Simulation summary

Within HSE06@PBE, GaAlNP in #8 (-1% equibiaxial strain in (010)) is found to have a theoretical direct band gap of 1.075 eV. Within DFT (LDA), Co3Ge2 in #187 (under uniaxial strain of +0.75% in the [0001] direction) is found to have a density of states N(E) averaged over approximately EF ± 0.2 eV of 1.066 states/eV per atom, a spin polarisation of the electronic states near the Fermi level of -33.06 % and a max. atomic spin moment ms of 0.588 Bohr magnetons. ordered Zr0.25Ti0.75N in #65 was studied in DFT-PBE, where its lattice constant a equals 6.147 Å, its unit cell dimension b equals 8.689 Å, its c-axis length equals 3.078 Å, its D_calc equals 5.876 g/cm^3 and its average nearest-neighbor distance ⟨dNN⟩ equals 2.148 Å. GaAlNAs in #160 (under uniaxial strain of +0.5% in the [0001] direction) was studied in DFT-PBE, where its density of states N(E) averaged over approximately EF ± 0.2 eV equals 0.161 states/eV per atom, its average Fermi velocity equals 4.886 10⁵ m/s, its strain energy equals 0.245 meV/atom and its uniaxial tensile stress (negative in compression) equals 0.939 GPa.